Crystal; Symmetry; Functional; Result; measured
MgSe; P63/mmc; hybrid DFT (HSE06); "theoretical direct gap Eg^dir 3.51 eV; theoretical Eg (with SOC) 2.73 eV"; MgSe (zinc blende, F-43m): band gap = 4.05 eV (300 K)
Mg2TeSe; I-42d; hybrid DFT (HSE06); theoretical direct gap Eg^dir 3.22 eV; -